Calculated properties

Within r2SCAN+rVV10, MgCu intermetallic (Pm-3m) is found to have a top edge of the filled d states of -2.62 eV.